DFT results

MgO [F-43m] was studied in r2SCAN, where its high-frequency relative permittivity equals 2.85, its frequency of the lowest Γ-point optical mode equals 509 cm^-1, its highest zone-centre phonon wavenumber with the longitudinal-optical (LO) correction equals 714 cm^-1 and its mean infrared-active phonon frequency equals 509 cm^-1. When MgO (NaCl type, Fm-3m) is measured, the electronic permittivity is 2.95 (infrared reflectivity oscillator fit).